formula, system, method, remark, "C 1s ΔBE due to the defect (initial state, single atom, r = 0.0 Å from the defect centre) [eV]", average initial-state Si 2p BE shift due to the defect for 3 atoms 1.9 Å from its center [eV], "C 1s ΔBE due to the defect (initial state, single atom, r = 2.6 Å from the defect centre) [eV]", average initial-state C 1s BE shift due to the defect for 2 atoms 2.7 Å from its center [eV], average initial-state O 1s BE shift due to the defect for 3 atoms 3.3 Å from its center [eV], "O 1s ΔBE due to the defect (initial state, single atom, r = 3.4 Å from the defect centre) [eV]"
SiO2 on the polar faces of 4H-SiC (model 3), "C dangling bond (backed by three Si, a C adatom on the hollow site) (charge -1; 0.4 Å into the amorphous SiO2 from the interface at the Si face (0001) of 4H-SiC; nearest its centre are C at 0.0 Å, Si at 1.9 Å and Si at 1.9 Å) in a stack", PBEsol on HSE06 geometries, atoms' shifts narrowly missed their lab check; one small model of the interface, -1.37, -0.87, -0.62, -0.61, -0.52, -0.53